Calculated properties

Fm-3m HoS(100) on R3c BiFeO3(11-20) was studied in r2SCAN+rVV10 with HSE06 band edges (remark: this method failed a lab check: a barrier's change between two metals on one substrate; 4f levels left out), where its Schottky barrier Φ_n equals 0.74 eV and its Schottky barrier Φ_p equals 2.64 eV.
Within r2SCAN+rVV10 with HSE06 band edges, Pm-3m AuZn(110) on I-42d CuAlSe2(110) (remark: this method failed a lab check: a barrier's change between two metals on one substrate) is found to have a Schottky barrier Φ_n of 1.27 eV and a Schottky barrier Φ_p of 1.04 eV.
the cubic InTe(110)/rhombohedral LaAlO3(10-14) interface was studied in r2SCAN+rVV10 with HSE06 band edges (remark: this method failed a lab check: a barrier's change between two metals on one substrate), where its Schottky barrier Φ_n equals 1.94 eV and its Schottky barrier Φ_p equals 3.30 eV.
4H-SiC covered by a-In0.7Ti0.3O1.65 was studied in r2SCAN with hybrid band edges (remark: a learned potential made the glass; this method failed a lab check: barrier for electrons), where its conduction-band edge of the insulator above that of the semiconductor equals -1.777 eV.
Within r2SCAN with HSE06 band edges, the 3C-SiC(001)–PtSn4 interface (remark: this method failed its lab check) is found to have a Schottky barrier Φ_n of 0.54 eV and a Schottky barrier Φ_p of 1.69 eV.
Pd2Ge on ZnO(0001) was studied in r2SCAN with HSE06 band edges (remark: this method failed its lab check), where its Schottky barrier Φ_n equals 0.18 eV and its Schottky barrier Φ_p equals 2.32 eV.
Within r2SCAN+rVV10 with HSE06 band edges, Na(110) on BaF2(111) (fluorite structure) is found to have a Schottky barrier Φ_n of 1.62 eV.
P4/mmm MnPt(101) on Cmcm MgTi2O5(110) was studied in r2SCAN+rVV10 with HSE06 band edges (remark: this method failed a lab check: a barrier's change between two metals on one substrate), where its Schottky barrier Φ_n equals 0.61 eV and its Schottky barrier Φ_p equals 3.84 eV.
the tetragonal HfSiS(001)/tetragonal Rb2HgO2(001) interface was studied in r2SCAN+rVV10 with HSE06 band edges (remark: this method failed a lab check: a barrier's change between two metals on one substrate), where its Schottky barrier Φ_n equals 2.66 eV and its Schottky barrier Φ_p equals 0.74 eV.
the Cr(100)/ML ZrSe3 junction was studied in r2SCAN+rVV10 with HSE06 band edges (remark: the sheet didn't stay whole; this method failed a lab check: a barrier's change between two contacts, against spectra), where its Schottky barrier Φ_n equals 0.047 eV and its Schottky barrier Φ_p equals 1.177 eV.
the hexagonal MgB2(10-11)/cubic ZnTe(110) interface was studied in r2SCAN+rVV10 with HSE06 band edges (remark: this method failed a lab check: a barrier's change between two metals on one substrate), where its Schottky barrier Φ_n equals 1.15 eV and its Schottky barrier Φ_p equals 0.89 eV.
Sn(100) on In2O3(11−20) (corundum structure) was studied in r2SCAN+rVV10 with HSE06 band edges, where its Schottky barrier Φ_n equals -0.71 eV.
Within r2SCAN with HSE06 band edges, the Si(110)–GdSi2 interface, with H segregation (remark: this method failed its lab check; 4f levels left out) is found to have a Schottky barrier Φ_n of 0.68 eV and a Schottky barrier Φ_p of 0.44 eV.
Within r2SCAN+rVV10 with HSE06 band edges, Cmcm Zr3AlN(001) on I41/amd ScPO4(100) (remark: this method failed a lab check: a barrier's change between two metals on one substrate) is found to have a Schottky barrier Φ_n of 1.63 eV and a Schottky barrier Φ_p of 5.08 eV.
amorphous Ho0.8Ta0.2O1.7 on Si was studied in r2SCAN with hybrid band edges (remark: a learned potential made the glass; this method failed its lab check; 4f levels left out), where its conduction-band edge of the insulator above that of the semiconductor equals 1.633 eV and its valence-band edge of the semiconductor above that of the insulator equals 3.113 eV.
the orthorhombic TiSi(001)/trigonal SnS2(0001) interface was studied in r2SCAN+rVV10 with HSE06 band edges (remark: this method failed a lab check: a barrier's change between two metals on one substrate), where its Schottky barrier Φ_n equals 0.44 eV and its Schottky barrier Φ_p equals 1.85 eV.